| crystal | system | method | remark | quadrupole coupling C_Q of ¹⁷O [MHz] | field-gradient asymmetry η |
|---|---|---|---|---|---|
| a-InGaZnO₄ obtained at a quenching rate of 3 K ps⁻¹ | O atom (bonded to 1 In, 1 Ga and 2 Zn; 2.56 Å from the defect) at an O vacancy holding one H (charge -1; as H on metal; the missing O was bonded to 1 In, 1 Ga and 1 Zn; nearest metals In at 1.7 Å, Ga at 1.8 Å, Zn at 2.1 Å, Zn at 2.8 Å and Ga at 3.1 Å) | r²SCAN | such values missed their lab check; a learned potential made the glass; metals trap two of the electrons, and in HSE06 such forms are almost never as stable as charge +1 | -3.23 | 0.83 |